Calculated properties

According to DFT (r2SCAN), 30° Shockley partial dislocation with an Li interstitial in C (Fd-3m, no. 227) (Burgers vector 1/6⟨112⟩, line along ⟨110⟩, glide plane (111), core structure: glide set, with its core atoms paired along the line, one defect per 10.1 Å of line) has a distance between Li and its closest neighboring atom at the core, charge +1 of 1.77 angstrom, a Löwdin charge on Li at the dislocation core in charge state +1 of 0.83 e, a separation between the most favourable binding site and the centre of the dislocation core in charge state +1 of 0.1 angstrom and a percentage excess in Voronoi volume, in the pristine core, at its preferred site in charge state +1 of 7.5 %.